Computed values

Within HSE12+SOC, a (110) slab of MgYPt2 (#123) (thickness t = 4.9 Å) is found to have a density of states within about 0.2 eV of the Fermi energy of 0.325 states/eV per atom.
A Cd(Pt) center in Pt2B (#194) (1 of 16 replaced) was studied in r²SCAN+SOC, where its substitutional energy equals -0.05 eV.
Within GAM, BaGaSnSb3 (P21/m) is found to have a ΔEf of -0.20 eV atom⁻¹.
Within r2SCAN, a (110) slab of LiMgPdSn-type CrFeCoGe (thickness t = 4.0 Å) (remark: doubtful: it includes the strain energy of another functional's geometry) is found to have a surface energy σ of 2.26 J/m².
A (001) slab of In2BiTe (#63) (thickness t = 6.1 Å) was studied in WC, where its electron work function equals 4.44 eV.
Within HSE06, the (100) surface of ZnTe (P42/mnm) (11.1 Å film) is found to have a surface energy σ of 0.16 J/m². Measurements on ZnTe (F-43m) find a surface energy of 0.56 J/m² ((110) face, fracture energy, fracture experiments).
A Sc(La) center in LaMnF5 (#15) (1 of 4 replaced) was studied in PBEsol (remark: not the ground state), where its M_tot per cell equals 20 μB and its largest on-site spin moment equals 4.318 μB.
Within r2SCAN, an As(Ti) center in anti-CdI2-type dititanium monoxide (1 of 18 replaced) is found to have a substitutional energy of 1.17 eV.